First-principles data

1. TiCpCl3 adsorbed on Si-terminated TiSi(210) (axes b < c < a): optB88-vdW//rev-vdW-DF2 (remark: the same calculation in rev-vdW-DF2 missed its lab check) adsorption energy E_ads (negative = bound) -2.16 eV, formation energy referenced to solid Ti and gas-phase CH4, HCl and H2 -1.26 eV
2. free-standing (010) slab of polar orthorhombic (Pca21) Hf0.5Zr0.5O2 with 6 cation layers, P along c, Hf and Zr ordered on alternate planes, Cl substituted for 1 O per 27 Å² on each face, 2 Cl per O removed: PBEsol on r²SCAN+rVV10 geometries (remark: not checked against measurements) E_surf (mean of both faces, relative to the crystal and free HCl and H2O at 0 K) 0.96 J/m^2, formation energy relative to bulk monoclinic P21/c and gas-phase HCl and H2O at 0 K 319.9 meV per cation, polymorph energy of the bulk from which the slab was cut, measured from the monoclinic (P21/c) bulk 55.2 meV per cation, reaction energy relative to the bare film per O replaced by 2 Cl, consuming HCl and releasing H2O (negative if favorable) -1.404 eV, magnitude of the vacuum-level offset between the two faces 0.00 eV
3. gas-phase reaction WOCl4(AsH3) → WOCl4 + AsH3: PBE0-D3(BJ) r(W-As), leaving ligand, reactant geometry 3.007 Å, total Wiberg-Mayer bond order to the leaving ligand 0.23, relaxed force constant of the dissociating bond 30 N/m, Bader charge of the leaving ligand in the reactant 0.11 e, De to unrelaxed fragments 56 kJ/mol
4. gaseous AlH(NEtMe), name: (ethylmethylamido)hydridoaluminium: ωB97M-V without VV10//ωB97X-D3(BJ) dipole moment μ 1.28 D
5. HfSiO4 (space group #141), O vacancy, charge -1, spin 1/2, about Cs symmetry, nucleus: Si with 3 O at 1.69 Å, 2.91 Å from the atom with the most spin: hybrid DFT (HSE06) (remark: this charge is never the stable one; the isotropic part lacks core polarization) ²⁹Si principal hyperfine coupling constant (smallest in magnitude) 0.74 MHz, intermediate-magnitude principal value of the ²⁹Si hyperfine tensor 8.12 MHz, largest-magnitude principal component of A(²⁹Si) -18.3 MHz
6. the reaction Ti(CH3)Cl3* + H* → TiCl3* + CH4* on Al-terminated γ-TiAl(110): rev-vdW-DF2 (remark: a much lower path may exist) Ti-C separation at the saddle point for the dissociating bond 2.28 Å, carbon-hydrogen distance in the activated complex (bond being formed) 1.59 Å, transition-state imaginary-mode wavenumber with immobile slab atoms, sign dropped 783 cm-1, net Bader charge of the adsorbate at the transition state -1.67 e, zero-point energy contribution to the forward activation barrier -0.03 eV
7. the aqueous cleavage of the Si-C bond of SiF-CH2 at a corner of the cage Si4(CH2)6, whose other corners bear H (a cluster model of SiC) by HF2⁻, 3 further explicit waters, etchant at 1 mol/L, associative path: ωB97M-V/SMD//B3LYP-D4 (remark: this method missed its lab check; the change with temperature is unreliable) activation free energy at 80 °C (largest rise from the reactants or any earlier minimum) 168.8 kJ/mol, log10 of the Eyring rate constant per bond (s⁻¹) at 80 °C and 1 M etchant -12.1
8. gas-phase elimination of the NH2⁻ anion from SnCl3(NH2)⁻ to leave SnCl3: ωB97M-V//ωB97X-D3(BJ) (remark: not checked against measurements) D(0 K) 4.38 eV
9. gas-phase reaction SiH3OCH(CH2N(CH3)2)(CH3) → SiHOCH(CH2N(CH3)2)(CH3) + H2: ωB97M(2)//PBE0-D3(BJ) (remark: the same calculation in ωB97M-V missed its lab check on main-group barriers) activation enthalpy at 298 K (one step) 263.1 kJ/mol
10. IrCl3* + Zn* → IrCl2* + ZnCl* on Ir(111): optB88-vdW//rev-vdW-DF2 (remark: the same calculation in rev-vdW-DF2 missed its lab check; the saddle is only one stage's, and another may be higher; DFT didn't follow the whole path) reaction barrier referenced to the separately adsorbed reactants 0.05 eV
11. *CH3CNCH → *CH2CNCH + *H on the Al/Ir-terminated IrAl(110) facet: optB88-vdW//rev-vdW-DF2 (remark: the same calculation in rev-vdW-DF2 missed its lab check) reaction barrier measured from the adsorbed reactant 1.22 eV
12. gas-phase reaction AlMe2Cl(SMe2) → AlMe2Cl + Me2S: CCSD(T)//PBE0-D3(BJ) bond dissociation enthalpy at 298 K 87.2 kJ/mol